DFT results

Compound	System	Theory	Remark	Result
amorphous InGaZnO4 of low density (5.53 g/cm³)	O atom (bonded to 1 In, 1 Ga and 1 Zn; 2.84 Å from the defect) at interstitial H (charge -1; as H on metal; nearest metals Zn at 1.6 Å, Zn at 1.7 Å, In at 3.2 Å, In at 3.4 Å and Zn at 3.4 Å)	LAK on r2SCAN geometries	such values missed their lab check; a learned potential made the glass; usually not the lowest form at this charge	¹⁷O quadrupole coupling constant (C_Q) 4.55 MHz
densified non-crystalline SiO₂	reaction Si-O + HF → Si-F + H-O of one molecule with one Si-O bond, at one 1.63 Å bond picked as typical, with the attacked Si bonded to 4 O, and the leaving O to 2 Si at an angle of 131° to the bond, at the transition state	r2SCAN+rVV10	the glass is a bond-switching model; the highest of 2 saddles	imag. freq. (rest of host fixed) 476 cm^-1; Si–O distance for the scissile bond (attacked to departing atom) 1.75 Å; separation between the Si under attack and the incoming molecule's F 1.96 Å; interatomic distance between the reacting molecule's F and the migrating H 1.23 Å; O(leaving)–H(transferred) distance 1.14 Å